Simulation summary

Ir_i in amorphous Ta3N5 (q = +3, average of the lowest-energy sites of the cells) was studied in DFT (r2SCAN) (remark: a learned potential made the glass), where its Bader charge on the Ir atom equals 1.02 e and its net magnetic moment (spin) equals 0.0 Bohr magnetons. Within DFT (r2SCAN), Ir_i in amorphous Ta2O5 (defect charge +3, ensemble average over cells) (remark: a learned potential made the glass) is found to have a Bader atomic charge of Ir at the TS of the hop of 1.31 e, a net spin moment at the transition state of migration of 0.0 Bohr magnetons, a nearest-neighbor distance of Ir at the transition state of migration of 1.87 Å and a strain energy of the amorphous host at the migration saddle point of 5.61 eV.